Formula, Symmetry, System, Method, Remark, Result
TiSi2, Fddd, "antisite disorder, long-range order parameter 0.74, where 1 is ordered and 0 random, atoms at rest, averaged over directions", r2SCAN + Kubo-Greenwood on PBEsol geometries, not checked against measurements, residual resistivity 155 μΩ cm
cubic nickel monoaluminide, Pm-3m, "random distribution of nickel vacancies, 24% of Ni sites, equivalent to 11.8 per 100 total lattice sites, no thermal vibrations, isotropic average", LDA + Kubo-Greenwood on PBEsol geometries, not checked against measurements, residual resistivity 37.2 μΩ cm; residual resistivity per defect concentration 3.2 μΩ cm per % of sites
cubic zirconium nitride, Fm-3m, "Si randomly substituted for Zr, 24% of Zr sites, equivalent to 12.0 per 100 total lattice sites, no thermal vibrations, isotropic average", LDA + Kubo-Greenwood on PBEsol geometries, not checked against measurements; the lattice partly rebuilt itself on relaxing, residual resistivity 161 μΩ cm; residual resistivity per defect concentration 13 μΩ cm per % of sites
orthorhombic Al6Re, Cmcm, "anti-site disordering, degree of long-range order η = 0.75, 1 for perfect order, 0 for a random alloy, no lattice vibrations, isotropic average", r2SCAN + Kubo-Greenwood on PBEsol geometries, not checked against measurements; the perfect host distorts too, residual resistivity 169 μΩ cm
trigonal ditantalum nitride, P-3m1, "S randomly substituted for N, 36% of N sites, equivalent to 12.1 per 100 total lattice sites, no thermal vibrations, isotropic average", LDA + Kubo-Greenwood on PBEsol geometries, not checked against measurements, residual resistivity 68.1 μΩ cm; residual resistivity per defect concentration 5.6 μΩ cm per % of sites
cubic Al2Lu, Fd-3m, "anti-site disordering, degree of long-range order η = 0.01, 1 for perfect order, 0 for a random alloy, no lattice vibrations, isotropic average", r2SCAN + Kubo-Greenwood on PBEsol geometries, "not checked against measurements; the lattice partly rebuilt itself on relaxing; a cell changed shape, which a film might not allow", residual resistivity 126 μΩ cm
cubic iridium, Fm-3m, "randomly distributed N interstitials, concentration of 12.0 per 100 host sites, no thermal vibrations, isotropic average", LDA + Kubo-Greenwood on PBEsol geometries, not checked against measurements, residual resistivity 46.2 μΩ cm; residual resistivity per defect concentration 3.8 μΩ cm per % of sites
cubic nickel disilicide, Fm-3m, "randomly distributed C interstitials, concentration of 5.8 per 100 host sites, no thermal vibrations, isotropic average", r2SCAN + Kubo-Greenwood on PBEsol geometries, not checked against measurements; many defects may have changed form on relaxing; not fully relaxed, residual resistivity 122 μΩ cm; residual resistivity per defect concentration 21 μΩ cm per % of sites